First-principles data

Formula; System; Functional; Remark; ΔEv relative to wurtzite (anion alignment) [eV]; Lowest unoccupied level relative to that of the wurtzite phase, aligned at the anions [eV]
vacancy-compensated Ga-doped zinc-blende Zn0.67Mg0.33O (Ga on 8.33% and vacancies on 4.17% of cation sites); zero stress, one Zn26Mg16Ga4O48 special quasirandom structure (SQS); HSE06 on r2SCAN+rVV10 geometries; not checked against measurements; -0.14; -0.11
nonpolar layered hexagonal Al0.67Sc0.33N with its layers held flat and silicon substituting for 2.08% of the cations and carbon for 2.08% of the anions; zero stress, one Al31Sc16SiCN47 special quasirandom structure (SQS); HSE06 on r2SCAN+rVV10 geometries; not checked against measurements; 0.82; -0.34
aluminum-doped rocksalt ZnO, dopant site fraction 8.33%, compensating cation-vacancy site fraction 4.17%; zero stress, one Zn42Al4O48 special quasirandom structure (SQS); HSE06 on r2SCAN+rVV10 geometries; not checked against measurements; -0.23; 0.33
layered hexagonal (held flat) GaN with Zn on 12.5% of the cation sites and Sn on 12.5% of the cation sites; stress-free, one quasi-random Ga36Zn6Sn6N48 cell; HSE06 on r2SCAN+rVV10 geometries; not checked against measurements; 0.19; 0.13
zinc blende GaN with As on 2.08% of the anion sites; Ga48N47As supercell, cell shape and volume relaxed to zero stress; HSE06 on r2SCAN+rVV10 geometries; not checked against measurements; -0.17; -0.20
Li/Hf co-doped zinc-blende AlN (2.08% Li and 4.17% Hf, as fractions of cation sites); zero stress, one Al45Hf2LiN48 special quasirandom structure (SQS); HSE06 on r2SCAN+rVV10 geometries; not checked against measurements; 0.07; -1.49
Li/Si co-doped rocksalt AlN with 2.08% Li and 4.17% Si on the cation sites; zero stress, one Al45Si2LiN48 special quasirandom structure (SQS); HSE06 on r2SCAN+rVV10 geometries; not checked against measurements; 0.10; 0.75
layered hexagonal (held flat) AlN with Mg on 12.5% of the cation sites and Zr on 12.5% of the cation sites, with the dopants filling whole columns along c; Al36Mg6Zr6N48 supercell, cell shape and volume relaxed to zero stress; HSE06 on r2SCAN+rVV10 geometries; not checked against measurements; 1.05; -0.34